We ran r²SCAN on Sr4NiPd3Se8 (space group C2/m) and found that its enthalpy of formation is -1.27 eV atom⁻¹.

When a neutral Ca-on-La antisite (site 1 of 2) in CaLa3Te4 (space group Cmmm) (32-atom supercell) is calculated with GGA-PBEsol, the DOS within ~0.4 eV of E_F is 0.548 states/eV per atom.

We ran PET-MAD-S 1.6 (machine-learned potential) on TaNbWRu (space group F-43m) and found that its K_0 is 192 GPa.

When the (0 0 1) surface plane of Sr4O3F2 (space group C2/m) (film 15.3 angstroms in thickness) is calculated with HSE12, the theoretical lowest direct band-gap energy E_dir is 4.900 eV.

When Ta on the Ge site in stannite-type Cu2ZnGeTe4 (1-in-4 replacement) is calculated with r²SCAN (remark: doubtful: the moment doesn't fit the electron count, so bands are partly filled on this k-mesh), the net magnetic moment of the simulation cell (spin only) is 0.704 Bohr magnetons and the maximum atom-resolved spin moment is 0.523 Bohr magnetons.

When the (11-20) surface plane of Au3Cu (space group R-3m) (film 4.3 angstroms in thickness) is calculated with r²SCAN, the work function φ is 5.06 eV.

When the (0 0 1) surface plane of YAu3 (space group Pmmn) (film 5.1 angstroms in thickness) is calculated with r²SCAN, the DOS within ~0.2 eV of E_F is 0.370 states/eV per atom.

We ran HSE06 on an isolated sheet of W2SnS5Te (space group Cm) (number of layers: 2) and found that its theoretical bandgap is 0.73 eV.

When the neutral Y self-interstitial in Y5Ge3 (space group P63/mcm) (32-atom simulation cell, Ge-rich chemical potentials) is calculated with PET-OMAD-S (machine-learned potential), the E_form is 4.63 eV.

When LaCo2GeN (space group Cmcm) is calculated with HSEsol, the theoretical bandgap is 0.00 eV.

We ran PBEsol+DMFT on Sc3Ru2Ga (space group P4/mmm) and found that its largest paramagnetic-state d-shell local moment at long times is 0.061 Bohr magnetons, its highest instantaneous on-site magnetic moment of the d electrons is 1.437 Bohr magnetons and its quasiparticle mass renormalization is 1.048.

We ran HSEsol on the (110) surface of RuRhAl2 (space group Fm-3m) (6.3 Å film) and found that its theoretical bandgap is 0.00 eV.